HfZr2TiO8 [P-1] (temperature: 300) was studied in r2SCAN, where its lattice thermal conductivity in its best direction at 300 K by the Boltzmann equation in r2SCAN equals 6.76 W/(m K), its mean lattice thermal conductivity with one isotope of each element at 300 K by the Boltzmann equation in r2SCAN equals 6.23 W/(m K), its share of the heat-carrying phonons' scattering that is by four-phonon collisions at 300 K by the Boltzmann equation in r2SCAN equals 2.7 %, its free path beyond which half of the heat is carried at 300 K by the Boltzmann equation in r2SCAN equals 41.9 nm, its lattice thermal conductivity along a at 300 K by the Boltzmann equation in r2SCAN equals 5.38 W/(m K) and its lattice thermal conductivity along b at 300 K by the Boltzmann equation in r2SCAN equals 6.55 W/(m K).
ScW2C3 [P63/mmc] was studied in PBEsol, where its bulk modulus equals 312 GPa.
Y3AsN4 [I-43m] was studied in r2SCAN, where its formation energy equals -1.38 eV per atom.
Within r2SCAN, Sn3Te2Se [Pnma] is found to have a shear modulus of 12 GPa and a Young's modulus of 31 GPa.
Within r²SCAN+rVV10, MgSn4Sb [P6/mmm] is found to have a volume of 26.4 Å³ per atom.
The (101) surface of ZnGaAl2 [P4/mmm] was studied in r²SCAN+rVV10, where its surface energy equals 0.96 J/m².
Within HSE06, RaGe4O9 [P-6c2] is found to have a magnetic moment of 0.00 μB per atom.
Within r²SCAN+U, CaVO3 [Pnma] is found to have a density of 3.34 g/cm³ and an energy above competing phases of -10 meV/atom. Experiment gives CaVO3 (perovskite type, Pnma) a density of 4.291 g/cm³ (X-ray cell volume).